Computed values

Mg₄HfZr₃Rh₄Ga₄ (P4̄3m, #215) / HSE06 (remark: doubtful: it includes the strain energy of another functional's geometry) / E_mix (ref. MgHfRhGa and MgZrRhGa, both F4̄3m) -0.251 meV per atom